Calculated properties

gas-phase reaction Cu(nacnac)(OH2) → Cu(nacnac) + H2O, nacnac: N,N'-dimethyl-2,4-pentanediiminato by CCSD(T)//PBE0-D3(BJ) -> bond-breaking enthalpy at 298 K 25.7 kJ/mol
gas-phase reaction InEtCl2 → InEtCl + Cl by r2SCAN-D4//PBE0-D3(BJ) (remark: not checked against measurements) -> bond-breaking enthalpy at 298 K 372.6 kJ/mol
gas-phase reaction Si(SiMe3)Cl3 → SiCl3 + SiMe3 by CCSD(T)//PBE0-D3(BJ) -> bond-breaking enthalpy at 298 K 347.8 kJ/mol
gas-phase reaction Hf(MeCp)(NMe2)3 → Hf(MeCp)(NMe2)2 + NMe2 by ωB97M(2)//PBE0-D3(BJ) (remark: not checked against measurements) -> bond-breaking enthalpy at 298 K 382.9 kJ/mol
gas-phase reaction BF(OH)2 → B(OH)2 + F by PBE0-D3(BJ) (remark: not checked against measurements) -> bond-breaking enthalpy at 298 K 683.0 kJ/mol, entropy of reaction at 298 K and 1 bar 136 J/(mol K)
gas-phase reaction Hf(NMe2)3(OAc) → Hf(NMe2)3 + OAc by PBE0-D3(BJ) (remark: not checked against measurements; the functionals disagree widely) -> bond-breaking enthalpy at 298 K 537.5 kJ/mol, entropy of reaction at 298 K and 1 bar 192 J/(mol K)
the gas-phase reaction Ni(allyl)(hfac) → Ni(allyl) + hfac, hfac: hexafluoroacetylacetonato by PBE0-D3(BJ) (remark: not checked against measurements) -> bond-breaking enthalpy at 298 K 469.4 kJ/mol, entropy of reaction at 298 K and 1 bar 222 J/(mol K)
gas-phase reaction TaOF3 → TaOF2 + F by r2SCAN-D4//PBE0-D3(BJ) -> bond-breaking enthalpy at 298 K 632.0 kJ/mol
gas-phase reaction GeH3Ph → GeH3 + Ph by ωB97M(2)//PBE0-D3(BJ) (remark: not checked against measurements) -> bond-breaking enthalpy at 298 K 372.3 kJ/mol
gas-phase reaction TeH(vinyl) → TeH + vinyl by CCSD(T)//PBE0-D3(BJ) (remark: not checked against measurements; spin-orbit coupling is treated only roughly) -> bond-breaking enthalpy at 298 K 255.5 kJ/mol
the gas-phase reaction AuMe3(PMe3) → AuMe3 + PMe3 by PBE0-D3(BJ) (remark: this method missed its lab check) -> bond-breaking enthalpy at 298 K 181.9 kJ/mol, entropy of reaction at 298 K and 1 bar 180 J/(mol K)
gas-phase reaction Si(OMe)3(SMe) → Si(OMe)3 + SMe by r2SCAN-D4//PBE0-D3(BJ) (remark: not checked against measurements) -> bond-breaking enthalpy at 298 K 367.3 kJ/mol